Simulation summary

r2SCAN+rVV10 gives monoclinic Sb₂TeO₈ (P2₁/c) a volume of 11 Å³ per atom.
r²SCAN predicts that monoclinic BaLa₂Si₂O₈ (C2/c) has a volume of 13 Å³ per atom.
r²SCAN gives YCu3Sc2S6 (R3) an energy of formation of -1.5 eV per atom.
AMSET without the carriers' screening of phonons (r2SCAN's bands fitted to HSE06's, with spin-orbit coupling) gives MgHgTe2 (R3m) a share of polar phonons in the pure crystal's scattering of electrons at 300 K of 98 %, a ratio of the best axis's peak power factor with electrons at 300 K by AMSET to the worst axis's at that doping of 1.8, a peak power factor with electrons at 300 K by AMSET along the best axis of 3.1 μW/(cm K²), a conductivity with 10¹⁹ electrons per cm³ at 300 K by AMSET of 542 S/cm and a mobility with 10¹⁹ electrons per cm³ at 300 K by AMSET of 339 cm²/(V s).
r²SCAN predicts that cubic NaY₃Se₄ (Pm3̄m) has a density of 5.24 g/cm³, an energy above competing phases of 4 meV/atom, a cohesive energy of 4.95 eV/atom and a states at Fermi level of 0.24 per eV per atom.
r2SCANh gives monoclinic Bi₄W₂O₁₁Te (P2/c) a theoretical band gap of 1.0 eV.
r²SCAN predicts that rhombohedral NaInS₂ (R3̄m) has a density of 3.99 g/cm³, an energy above competing phases of -72 meV/atom and a cohesive energy of 3.45 eV/atom.
HSE gives tetragonal FeGa₃As₄ (P4̄m2) a theoretical band gap of 1.4 eV.
r²SCAN predicts that triclinic CsIn₅(TeO₃)₄Br₈ (P1) has an electronic permittivity by r2SCAN of 3.71.
HSE gives Zn3H2Br4 (Fdd2) a theoretical least direct gap of 4.98 eV, a theoretical band gap with spin-orbit coupling of 4.85 eV, a density of 3.56 g/cm³ and an energy above competing phases of 45 meV/atom.
r²SCAN predicts that the (100) surface of OsIrAlSi3 (Aea2) has a surface energy of 2.5 J/m².
r²SCAN gives rhombohedral YWN₃ (R3c) an energy of formation of -1.2 eV per atom.
phonons alone in PBEsol, at 300 K gives tetragonal DyCuAu (I4mm) a mean free path of electrons at 300 K of 11.0 nm.
HSE predicts that triclinic CoOs₂P₆ (P1̄) (wavelength: 248) has a refractive index at 248 nm on HSE06's bands of 3.82 and a birefringence at 248 nm on HSE06's bands of 0.353.
r²SCAN gives the (100) surface plane of orthorhombic Ca₃Al₂Sb₄ (Pnnm) (remark: may be polar) a surface energy of 0.6 J/m².
r2SCAN+rVV10 gives triclinic B₂P₂H₁₀ (P1) an energy of formation of -0.1 eV per atom.